Simulation summary

Q: What does PET-MAD-S 1.6 (machine-learned potential) give for Fr₂KBiH₂F₄ (space group I4/mmm, no. 139)?
A: The E_f is -1.89 eV per atom.

Task: estimate the SG4 result for Sn₃Si₂Ge₄C₃ (space group Cm, no. 8).
Answer: E_f 0.39 eV per atom

Q: What does SevenNet-l3i5 (machine-learned potential) give for CdZnSi₂Sb₃P (space group P1, no. 1)?
A: The E_f is -0.02 eV per atom.

Task: estimate the DFT (LDA) result for Ru₂Ni (space group P3̄m1, no. 164) (remark: doubtful: it includes the strain energy of another functional's geometry).
Answer: E_f 0.18 eV per atom

Q: What does PET-OMat-S (machine-learned potential) give for NbTi3C2 (space group Pm)?
A: The E_f is -0.62 eV per atom.

Task: estimate the optB88-vdW result for Ba₂SbZnN (space group P4/mmm, no. 123).
Answer: E_f -0.52 eV per atom

Task: estimate the DFT-PBEsol result for ordered CdS₀.₇₅Te₀.₂₅ (space group Pm, no. 6).
Answer: E_f -0.55 eV per atom

Q: What does hybrid DFT (HSE06) give for ZrTa3Ge2 (space group Fmm2)?
A: The E_f is -0.50 eV per atom.

Task: estimate the DFT (r2SCAN) result for chalcopyrite ZnGeAs2 (space group I-42d).
Answer: E_f -0.23 eV per atom
Experiment gives ZnGeAs2 (I-42d) a formation enthalpy of -73.2 kJ/mol.

Q: What does PET-OMat-S (machine-learned potential) give for NaGaTe₂ (space group P3̄m1, no. 164)?
A: The E_f is -0.45 eV per atom.

Q: What does hybrid DFT (HSE06) give for MgSc₂CSb (space group P4/mmm, no. 123)?
A: The E_f is -0.73 eV per atom.

Q: What does DFT (r2SCAN) give for Cs₂Ag₃H₅ (space group C2/m, no. 12)?
A: The E_f is 0.01 eV per atom.